When an added Al atom (bonded to 4 O at 1.77 to 1.83 Å; 1.7 Å into the orthorhombic Hf0.5Zr0.5O2 from the interface) at an O vacancy with 2 Al in place of Hf and Zr beside it (charge 0; 1.1 Å into the orthorhombic Hf0.5Zr0.5O2 from the interface) in a stack of (100)-oriented orthorhombic Hf0.5Zr0.5O2 on amorphous SiO2 is calculated with HSE06 ΔSCF (remark: atoms' shifts narrowly missed their lab check; one small model of the interface; the alloy is an ordered stand-in), the core-level Al 2p binding energy (from the valence band maximum of orthorhombic Hf0.5Zr0.5O2, calibrated to one measured line) is 71.79 eV.